1. high-temperature BaSiO3: r²SCAN shear modulus 31 GPa, E-modulus 80 GPa